non-crystalline In–Ga–Zn oxide with [In]:[Ga]:[Zn] = 2:2:1, O atom (bonded to 2 Ga and 1 Zn; 2.80 Å from the defect) at interstitial H (charge -1; as H on metal; nearest metals Zn at 1.6 Å, In at 1.9 Å, In at 3.0 Å, Zn at 3.3 Å and Zn at 3.3 Å) by r²SCAN (remark: such values missed their lab check; a learned potential made the glass; usually not the lowest form at this charge; includes a lasting rearrangement of the glass) => ¹⁷O quadrupole coupling C_Q (eQV_zz/h) -4.88 MHz, η_Q 0.68
amorphous InGaZnO4, O atom (bonded to 1 Ga and 2 Zn; 3.26 Å from the defect) at an O vacancy holding one H (charge +1; as H on metal; the missing O was bonded to 2 Ga and 2 Zn; nearest metals Zn at 1.7 Å, Ga at 1.7 Å, Ga at 2.3 Å, Zn at 2.6 Å and Zn at 3.6 Å) by r²SCAN (remark: such values missed their lab check; a learned potential made the glass) => ¹⁷O quadrupole coupling C_Q (eQV_zz/h) 5.45 MHz, η_Q 0.26
non-crystalline In–Ga–Zn oxide with [In]:[Ga]:[Zn] = 3:1:2, O atom (bonded to 2 In, 1 Ga and 1 Zn; to 1 In, 1 Ga and 1 Zn without the defect; 2.54 Å from the defect) at an O vacancy holding one H (charge +1; as H on metal; the missing O was bonded to 2 In, 1 Ga and 1 Zn; nearest metals Zn at 1.8 Å, In at 2.0 Å, In at 2.1 Å, Ga at 2.8 Å and Ga at 3.5 Å) by HSE06 on r2SCAN geometries (remark: such values missed their lab check; a learned potential made the glass) => ¹⁷O quadrupole coupling C_Q (eQV_zz/h) 4.10 MHz
amorphous In-Ga-Zn oxide (In:Ga:Zn = 5:1:6), O atom (bonded to 2 In and 2 Zn at 1.99 to 2.19 Å), defect-free, quenched sample 3 by r²SCAN (remark: such values missed their lab check; a learned potential made the glass; the sign means little, as η is near 1) => ¹⁷O quadrupole coupling C_Q (eQV_zz/h) 3.27 MHz, η_Q 0.94
non-crystalline In–Ga–Zn oxide with [In]:[Ga]:[Zn] = 1:1:4, O atom (bonded to 2 Ga and 1 Zn; 3.98 Å from the defect) at interstitial H (charge -1; as H on metal; nearest metals Zn at 1.7 Å, In at 1.9 Å, Zn at 2.5 Å, In at 2.9 Å and Zn at 3.2 Å) by HSE06 on r2SCAN geometries (remark: such values missed their lab check; a learned potential made the glass; usually not the lowest form at this charge) => ¹⁷O quadrupole coupling C_Q (eQV_zz/h) 5.64 MHz
am-In2O3, O atom (bonded to 4 In at 2.05 to 2.23 Å), pristine structure from quench run 4 by LAK on r2SCAN geometries (remark: such values missed their lab check; a learned potential made the glass; the sign means little, as η is near 1) => ¹⁷O quadrupole coupling C_Q (eQV_zz/h) 1.75 MHz
a-InGaO (In:Ga = 1:1), O atom (bonded to 1 In and 2 Ga; 3.66 Å from the defect) at interstitial H (charge -1; as H on metal; nearest metals In at 1.8 Å, Ga at 2.3 Å, Ga at 2.9 Å, In at 3.0 Å and Ga at 3.2 Å) by r²SCAN (remark: such values missed their lab check; a learned potential made the glass; usually not the lowest form at this charge) => ¹⁷O quadrupole coupling C_Q (eQV_zz/h) 5.25 MHz, η_Q 0.33
a-InZnO (In:Zn = 1:5), O atom (bonded to 1 In and 3 Zn; 3.46 Å from the defect) at an O vacancy holding one H (charge +1; as H on metal; the missing O was bonded to 4 Zn; nearest metals Zn at 2.0 Å, Zn at 2.1 Å, Zn at 2.2 Å, Zn at 2.6 Å and Zn at 3.6 Å) by LAK on r2SCAN geometries (remark: such values missed their lab check; a learned potential made the glass; includes a lasting rearrangement of the glass) => ¹⁷O quadrupole coupling C_Q (eQV_zz/h) 5.21 MHz
non-crystalline In–Ga–Zn oxide with [In]:[Ga]:[Zn] = 2:1:1, O atom (bonded to 1 In, 1 Ga and 1 Zn at 1.80 to 2.12 Å), pristine structure from quench run 6 by r²SCAN (remark: such values missed their lab check; a learned potential made the glass) => ¹⁷O quadrupole coupling C_Q (eQV_zz/h) 5.22 MHz, η_Q 0.23
amorphous Ga-Zn oxide (Ga:Zn = 1:5), O atom (bonded to 4 Zn; 3.60 Å from the defect) at an O vacancy holding one H (charge +1; as H on metal; the missing O was bonded to 1 Ga and 2 Zn; nearest metals Ga at 1.9 Å, Zn at 2.0 Å, Zn at 2.6 Å, Zn at 2.8 Å and Zn at 2.9 Å) by HSE06 on r2SCAN geometries (remark: such values missed their lab check; a learned potential made the glass; includes a lasting rearrangement of the glass; the sign means little, as η is near 1) => ¹⁷O quadrupole coupling C_Q (eQV_zz/h) 2.03 MHz
a-InGaO (In:Ga = 3:1), O atom (bonded to 3 In; to 4 In without the defect; 3.08 Å from the defect) at an O vacancy (charge 0; the missing O was bonded to 4 In; nearest metals In at 1.9 Å, In at 2.1 Å, In at 2.3 Å, In at 3.0 Å and Ga at 3.2 Å) by LAK on r2SCAN geometries (remark: such values missed their lab check; a learned potential made the glass; it may ionize in a larger cell) => ¹⁷O quadrupole coupling C_Q (eQV_zz/h) 3.42 MHz
am-Ga2O3, O atom (neighbours Ga at 1.84 Å (which has 4 O), Ga at 1.87 Å (4 O), Ga at 2.08 Å (5 O); 3.33 Å from the defect) at an O vacancy (charge +2; the missing O was bonded to 3 Ga; nearest metals Ga at 2.2 Å, Ga at 2.3 Å, Ga at 2.7 Å, Ga at 3.3 Å and Ga at 3.8 Å) by HSE06 on r2SCAN geometries (remark: such values missed their lab check; a learned potential made the glass) => ¹⁷O quadrupole coupling C_Q (eQV_zz/h) 5.52 MHz, η_Q 0.43
non-crystalline In–Ga–Zn oxide with [In]:[Ga]:[Zn] = 1:2:1, O atom (bonded to 2 In and 1 Ga; 2.92 Å from the defect) at an O vacancy holding one H (charge +1; as H on metal; the missing O was bonded to 3 In and 1 Ga; nearest metals In at 1.9 Å, In at 2.5 Å, In at 2.6 Å, Ga at 2.7 Å and Zn at 3.0 Å) by r²SCAN (remark: such values missed their lab check; a learned potential made the glass; includes a lasting rearrangement of the glass) => ¹⁷O quadrupole coupling C_Q (eQV_zz/h) 4.28 MHz, η_Q 0.62
a-InGaO (In:Ga = 1:5), O atom (bonded to 1 In and 3 Ga; 3.67 Å from the defect) at interstitial H (charge +1; as a hydroxyl; nearest metals Ga at 2.4 Å, Ga at 2.6 Å, In at 2.7 Å, Ga at 2.9 Å and Ga at 3.6 Å) by HSE06 on r2SCAN geometries (remark: such values missed their lab check; a learned potential made the glass; the sign means little, as η is near 1) => ¹⁷O quadrupole coupling C_Q (eQV_zz/h) -1.72 MHz
non-crystalline In–Ga–Zn oxide with [In]:[Ga]:[Zn] = 2:1:2, O atom (bonded to 3 In and 1 Ga at 2.08 to 2.25 Å), pristine structure from quench run 3 by r²SCAN (remark: such values missed their lab check; a learned potential made the glass) => ¹⁷O quadrupole coupling C_Q (eQV_zz/h) 1.93 MHz, η_Q 0.84
non-crystalline In–Ga–Zn oxide with [In]:[Ga]:[Zn] = 1:3:2, O atom (bonded to 2 Ga and 1 Zn; 3.05 Å from the defect) at interstitial H (charge -1; as H on metal; nearest metals Zn at 1.7 Å, Zn at 1.7 Å, Ga at 2.8 Å, Ga at 3.0 Å and Ga at 3.4 Å) by r²SCAN (remark: such values missed their lab check; a learned potential made the glass; usually not the lowest form at this charge) => ¹⁷O quadrupole coupling C_Q (eQV_zz/h) -5.01 MHz, η_Q 0.81